DFT results

compound  space group  functional  remark  harmonic average of the effective mass of holes over crystal directions [mₑ]
KBa2O6I  R-3  PBEsol  doubtful: the cell's symmetry or starting geometry may have kept it from a lower structure  2.276
BaGe3O4  P-62c  PBEsol  -  0.788